We ran r²SCAN + T-matrix and Boltzmann transport on interstitial Al in wurtzite ZnO [P63mc] (charge +3, no free-carrier scattering, 1e20 defects/cm³) (remark: this method missed its lab check on dopants that give free carriers; the defect's scattering is probably a little low; rough, as an atom is too loosely held to be harmonic; its structure depends on the supercell's size) and found that its mean phonon-defect scattering rate (1.5 THz) is 87 ns⁻¹, its mean phonon-defect scattering rate (2 THz) is 120 ns⁻¹, its mean phonon-defect scattering rate (3 THz) is 130 ns⁻¹ and its mean phonon-defect scattering rate (4 THz) is 160 ns⁻¹. We ran r²SCAN + T-matrix and Boltzmann transport on Bi_Ga in alpha-gallium(III) nitride (charge state +2, free-carrier scattering neglected, defect concentration 1 × 10²⁰ cm⁻³) (remark: this method missed its lab check on dopants that give free carriers; the defect's scattering is probably a little low) and found that its mean phonon-defect scattering rate (1 THz) is 0.26 ns⁻¹, its mean phonon-defect scattering rate (1.5 THz) is 1.9 ns⁻¹, its mean phonon-defect scattering rate (2 THz) is 10 ns⁻¹, its mean phonon-defect scattering rate (3 THz) is 230 ns⁻¹, its mean phonon-defect scattering rate (4 THz) is 62 ns⁻¹ and its mean phonon-defect scattering rate (6 THz) is 53 ns⁻¹. We ran r²SCAN + T-matrix and Boltzmann transport on Br_O in rhombohedral ZnInGaO4 (indium gallium zinc oxide) [R3m] (ordered model, O site with 1 Ga and 3 Zn neighbors, q = +1, defect density 1e20 cm⁻³, without phonon-carrier scattering) (remark: this method missed its lab check on dopants that give free carriers; the defect's scattering is probably a little low; the real, disordered material conducts heat much less well) and found that its mean phonon-defect scattering rate (0.5 THz) is 0.011 ns⁻¹, its mean phonon-defect scattering rate (1 THz) is 0.31 ns⁻¹, its mean phonon-defect scattering rate (1.5 THz) is 4.6 ns⁻¹, its mean phonon-defect scattering rate (2 THz) is 120 ns⁻¹, its mean phonon-defect scattering rate (3 THz) is 63 ns⁻¹ and its mean phonon-defect scattering rate (4 THz) is 77 ns⁻¹. When Cl_i in zinc-blende boron phosphide (charge state +1, free-carrier scattering neglected, defect concentration 1 × 10²⁰ cm⁻³) is calculated with r²SCAN + T-matrix and Boltzmann transport (remark: this method missed its lab check on dopants that give free carriers), the mean phonon-defect scattering rate (1.5 THz) is 0.10 ns⁻¹, the mean phonon-defect scattering rate (2 THz) is 0.48 ns⁻¹, the mean phonon-defect scattering rate (3 THz) is 100 ns⁻¹, the mean phonon-defect scattering rate (4 THz) is 7.2 ns⁻¹, the mean phonon-defect scattering rate (6 THz) is 110 ns⁻¹ and the mean phonon-defect scattering rate (8 THz) is 110 ns⁻¹.